formula	case	functional	remark	bond length F-Cl [Å]	height above the adsorbate-free surface's top heavy atom [Å]
hydroxylated wurtzite ZnO(0001) (5.6 bridging OH/nm²)	F atom (bonded to Cl) of intact adsorbed ClF3, adsorbate coverage of 0.92 per nm²	r²SCAN+rVV10	the slab has an unscreened polarization field; partly dissociated, with a bond stretched by over 18%; at best metastable, as a reacted form is lower; a bond of the surface opens	1.70	2.3